Calculated properties

Calculations on CH3COOH/NiAl(110) (clean surface) (undissociated, 1.08 molecules/nm²) with r2SCAN+rVV10 (remark: this method missed its lab check; at best metastable, as a reacted form is lower in r2SCAN+rVV10) yield an adsorption energy, defined as E(adsorbate/surface) − E(surface) − E(free adsorbate) of -0.96 eV.

With r2SCAN+rVV10, we obtain for a freestanding MoS2 monolayer with adsorbed HI (undissociated, 0.72 molecules/nm²) (remark: not checked against measurements) an adsorption energy, defined as E(adsorbate/surface) − E(surface) − E(free adsorbate) of -0.20 eV.

With optB88-vdW//rev-vdW-DF2, we obtain for SiH3F/Mo3Si(110) (Si-terminated) (remark: the same calculation in rev-vdW-DF2 missed its lab check) an energy of adsorption (negative = exothermic) of -1.43 eV and a reaction energy to form it from the gases HF, SiH4 and H2 of -2.59 eV.

Calculations on NH3 coadsorbed with acac on Ru(0001) (acac preadsorbed at 2.5 nm⁻²) (1.59 nm² cell, acac: acetylacetonate) with rev-vdW-DF2 (remark: this method missed its lab check on clean surfaces) yield an energy of adsorption (negative = exothermic) of -1.56 eV.

With RPBE-D3//r2SCAN+rVV10, we obtain for HCl on the hydroxylated (001) facet of monoclinic-phase ZrO2 bearing 7.5 bridging OH nm⁻² (undissociated, 0.93 molecules/nm²) (remark: not checked against measurements; at best metastable, as a reacted form is lower in r2SCAN+rVV10) an adsorption energy, defined as E(adsorbate/surface) − E(surface) − E(free adsorbate) of -0.30 eV.

With rev-vdW-DF2, we obtain for Al(CH3)Br2/Al3Ta(110) (Al-terminated) (remark: this method missed its lab check) an energy of adsorption (negative = exothermic) of -2.09 eV and a formation energy (reference phases: Al(s), HBr(g), CH4(g), H2(g)) of -3.60 eV.

With optB88-vdW//rev-vdW-DF2, we obtain for Si2H6(ads) on CoSi2(111) (Si-term., 3.6 CO/nm² preadsorbed) (cell cross-section 1.12 nm^2) (remark: the same calculation in rev-vdW-DF2 missed its lab check on clean surfaces) an energy of adsorption (negative = exothermic) of -0.51 eV and a shift in adsorption energy vs. the clean surface (positive if weaker) of -0.08 eV.

With RPBE//rev-vdW-DF2, we obtain for NH3/Mo5Si3(110) (Si-terminated) (remark: the same calculation in rev-vdW-DF2 missed its lab check) an energy of adsorption (negative = exothermic) of -0.44 eV.

Calculations on H2O on Ta-ended bare θ-TaN(0001) (undissociated, 1.12 molecules/nm²) with RPA@PBEsol//r2SCAN+rVV10 (remark: not checked against measurements; the surface is metastable, as it has a lower form; at best metastable, as a reacted form is lower in r2SCAN+rVV10) yield an adsorption energy, defined as E(adsorbate/surface) − E(surface) − E(free adsorbate) of -0.68 eV.

Calculations on cyclo[C(CH2CH3)CH2CH2CH2CH] adsorbed on Al/Co-terminated CoAl(110) with rev-vdW-DF2 (remark: this method missed its lab check) yield an energy of adsorption (negative = exothermic) of -1.12 eV and a formation energy relative to CH4(g) and H2(g) of 4.76 eV.

With HSE06-D3//r2SCAN+rVV10, we obtain for Cl2 on the bare (101) surface of anatase TiO2 (undissociated, 0.86 molecules/nm²) (remark: not checked against measurements) an adsorption energy, defined as E(adsorbate/surface) − E(surface) − E(free adsorbate) of -0.46 eV.

Calculations on hexafluorobutadiene adsorbed on bare α-Al2O3(0001) (undissociated, 0.73 molecules/nm²) with rev-vdW-DF2//r2SCAN+rVV10 (remark: not checked against measurements) yield an adsorption energy, defined as E(adsorbate/surface) − E(surface) − E(free adsorbate) of -1.07 eV.

Calculations on InMe3 adsorbed on bare Si(100), with buckled dimers (p(2×2)) (undissociated, 0.85 molecules/nm²) with HSE06-D3//r2SCAN+rVV10 (remark: the same calculation in r2SCAN+rVV10 missed its lab check; at best metastable, as a reacted form is lower in r2SCAN+rVV10) yield an adsorption energy, defined as E(adsorbate/surface) − E(surface) − E(free adsorbate) of -0.75 eV.

With ωB97M-V//r2SCAN+rVV10, we obtain for HF on hydroxylated w-ZnO(0001) with 5.6 bridge-bonded OH per nm² (undissociated, 0.92 molecules/nm²) (remark: not checked against measurements; the slab has an unscreened polarization field; at best metastable, as a reacted form is lower in r2SCAN+rVV10) an adsorption energy, defined as E(adsorbate/surface) − E(surface) − E(free adsorbate) of -0.46 eV.

With r2SCAN+rVV10, we obtain for ZnMe2 adsorbed on bare amorphous InGaZnO4 (undissociated, 0.86 molecules/nm²) (remark: not checked against measurements; one small patch, and a learned potential made the glass; at best metastable, as a reacted form is lower in r2SCAN+rVV10) an adsorption energy, defined as E(adsorbate/surface) − E(surface) − E(free adsorbate) of -1.34 eV.

Calculations on F adatom on clean Ag(111) (adsorbate loading of 0.87 per nm²) with vdW-DF2 (remark: the same calculation in r2SCAN+rVV10 missed its lab check) yield an adsorption energy, defined as E(adsorbate/surface) − E(surface) − E(free adsorbate) of -3.72 eV and an adsorption energy with respect to 1/2 F2(g) of -2.81 eV.

With rev-vdW-DF2, we obtain for CoCp(CO)2 adsorbed on bare Co(0001) (undissociated, 1.19 molecules/nm²) (remark: the same calculation in r2SCAN+rVV10 missed its lab check) an adsorption energy, defined as E(adsorbate/surface) − E(surface) − E(free adsorbate) of -2.56 eV.

Calculations on C2H4_ads on iridium (211) with RPBE//rev-vdW-DF2 (remark: the same calculation in rev-vdW-DF2 missed its lab check) yield an energy of adsorption (negative = exothermic) of -1.32 eV and a formation energy relative to CH4(g) and H2(g) of 1.10 eV.

With r2SCAN+rVV10//rev-vdW-DF2, we obtain for SiH2I2 adsorbed on Si-terminated MnP-type RhSi(011) (axes b < a < c) precovered with 1.9 acac per nm² (1.58 nm² cell, acac: acetylacetonate) (remark: the same calculation in rev-vdW-DF2 missed its lab check on clean surfaces; an adsorbed state may be short-lived; it may split as it lands) an energy of adsorption (negative = exothermic) of -0.94 eV.

Calculations on B2H6 adsorbed on amorphous SiO2 with 4.1 Si-CH3 per nm² (coverage 0.69 per nm², intact) with rev-vdW-DF2//r2SCAN+rVV10 (remark: not checked against measurements; one small patch, and a learned potential made the glass) yield an adsorption energy, defined as E(adsorbate/surface) − E(surface) − E(free adsorbate) of -0.34 eV.

Calculations on SiCl2 adspecies on the Si-terminated (011) surface of IrSi (cell axes b < a < c) with rev-vdW-DF2 (remark: this method missed its lab check; some starts fell apart, so it may be short-lived) yield an energy of adsorption (negative = exothermic) of -3.03 eV and a reaction energy to form it from the gases HCl, SiH4 and H2 of -3.23 eV.

Calculations on TaCl5 adsorbed on Mo(110), with half a layer of O in threefold hollows (2×1) (coverage 0.89 per nm², intact) with r2SCAN+rVV10 (remark: not checked against measurements; at best metastable, as a reacted form is lower in r2SCAN+rVV10) yield an adsorption energy, defined as E(adsorbate/surface) − E(surface) − E(free adsorbate) of -2.13 eV.

Calculations on ZrBr4 adsorbed on Si-terminated ZrSi2(021) (axes c < a < b) with rev-vdW-DF2 (remark: this method missed its lab check) yield an energy of adsorption (negative = exothermic) of -1.75 eV and a ΔEf (vs. Zr(s), HBr(g), H2(g)) of -7.29 eV.

Calculations on BCl3_ads on rhodium (211) with optB88-vdW//rev-vdW-DF2 (remark: the same calculation in rev-vdW-DF2 missed its lab check) yield an energy of adsorption (negative = exothermic) of -1.73 eV and a reaction energy to form it from the gases HCl, BH3 and H2 of -4.16 eV.